Computed values

amorphous SiO2 with 4.1 OH per nm², HfCl4 adsorbed on a full inhibitor layer of acetic acid (bound by AcOH + OH* → C2H3O2* + H2O; 3.4 per nm²), less one molecule per cell,, 1.45 nm² cell, gas at 10 Pa; transition-state theory on ωB97M-V//r2SCAN+rVV10 (remark: not checked against measurements; one patch of a glass that a learned potential made; the slab has a lower form; with estimated vibrations); log10 of the equilibrium fractional coverage by the intact molecule at 250 °C, ignoring reactions: -0.8
bare W(110), HfCl4 adsorbed on a full inhibitor layer of benzotriazole (bound by benzotriazole → C6H5N3*; 2.0 per nm²), 1.48 nm² cell, gas at 10 Pa; transition-state theory on rev-vdW-DF2//r2SCAN+rVV10 (remark: not checked against measurements; with estimated vibrations); log10 of the equilibrium fractional coverage by the intact molecule at 250 °C, ignoring reactions: -3.6
a-Si$_3$N$_4$ slab terminated by NH$_2$ (4.3 nm⁻²) and NH (4.3 nm⁻²), tricarbonyl(1,3-cyclohexadiene)ruthenium adsorbed, 1.16 nm² cell, gas at 10 Pa; transition-state theory on rev-vdW-DF2//r2SCAN+rVV10 (remark: not checked against measurements; one patch of a glass that a learned potential made; the slab has a lower form); log10 of the equilibrium fractional coverage by the intact molecule at 250 °C, ignoring reactions: -8.0